Calculations on one Mo atom on free-standing monolayer 1H-MoSe2 with a vacancy of one Mo and three of its Se neighbours (cut from the upper face) (where it lands from above) with r2SCAN+rVV10 (remark: this method missed its lab check) yield an out-of-plane position relative to the sheet center plane of 0.22 angstrom.

With r2SCAN+rVV10, we obtain for isolated Pb atom on defective free-standing ML 1H-WS<sub>2</sub> (one V_S, upper S sublayer) (where it lands from above) (remark: this method missed its lab check) an out-of-plane position relative to the sheet center plane of 2.45 angstrom.

With rev-vdW-DF2, we obtain for one Mo atom on free-standing monolayer 1H-TaS2 with O in place of one S of the upper face (at its deepest site) an out-of-plane position relative to the sheet center plane of -1.75 angstrom, a Bader charge of Mo of 0.81 e, a Mo magnetic moment (Hirshfeld) of 0.00 Bohr magnetons, a total magnetic moment of 0 Bohr magnetons, a closest Mo–S distance of 2.27 angstrom and a closest Mo–Ta distance of 2.44 angstrom.

With rev-vdW-DF2, we obtain for isolated Ru atom on defective free-standing ML 1H-TaS<sub>2</sub> (one V_S, upper S sublayer) (where it lands from below) (remark: the same calculation in r2SCAN+rVV10 missed its lab check) an out-of-plane position relative to the sheet center plane of -1.93 angstrom.

Calculations on Sn adatom on free-standing single-layer hexagonal BN with an SW defect (where it lands from above) with r2SCAN+rVV10 (remark: this method missed its lab check; the atom heals the defect) yield an out-of-plane position relative to the sheet center plane of 2.08 angstrom.

With r2SCAN+rVV10, we obtain for one Cr atom on free-standing monolayer 1H-WSe2 with O in place of one Se of the upper face (where it lands from above) (remark: this method missed its lab check) an out-of-plane position relative to the sheet center plane of 2.98 angstrom.

With r2SCAN+rVV10, we obtain for Ta single atom + V_Se(top) in free-standing 1T-PtSe<sub>2</sub> monolayer (where it lands from below) (remark: this method missed its lab check) an out-of-plane position relative to the sheet center plane of -2.11 angstrom.

Calculations on Al single atom + V_S(top) in free-standing 1T-HfS<sub>2</sub> monolayer (at the transition state for passing through) with r2SCAN+rVV10 yield an out-of-plane position relative to the sheet center plane of -0.20 angstrom, a Bader charge of Al of 1.22 e, a closest Al–S distance of 2.31 angstrom, a closest Al–Hf distance of 2.57 angstrom and a deformation energy of the sheet of 1.55 eV.

With r2SCAN+rVV10, we obtain for one lithium atom on free-standing monolayer 1H-MoTe<sub>2</sub> with oxygen in place of one tellurium of the upper face (where it lands from above) (remark: this method missed its lab check) an out-of-plane position relative to the sheet center plane of 2.71 angstrom.

Calculations on one Ne atom on free-standing monolayer 1T-HfS2 with one S vacancy in the upper face (at the transition state for passing through) with r2SCAN+rVV10 yield a height above the sheet's mid-plane of -1.09 Å, an in-plane offset d<sub>∥</sub> relative to the defect center of 0.00 angstrom, a Bader charge on Ne of -0.11 e, a nearest-neighbour Ne(guest)–S(sheet) separation of 2.42 angstrom, a nearest-neighbour Ne(guest)–Hf(sheet) separation of 2.58 angstrom and a pore widening, taken as the average in-plane shift of the nearest atoms away from the guest of 0.02 angstrom.

Calculations on single Nb atom on freestanding monolayer 1H-WS<sub>2</sub> with one W and three adjacent S atoms removed from the upper face (where it lands from above) with r2SCAN+rVV10 (remark: this method missed its lab check) yield an out-of-plane position relative to the sheet center plane of 0.33 angstrom.

With r2SCAN+rVV10, we obtain for one Hf atom on free-standing monolayer 1T-SnS2 with one S vacancy in the upper face (where it lands from below) (remark: this method missed its lab check) an out-of-plane position relative to the sheet center plane of -2.28 angstrom.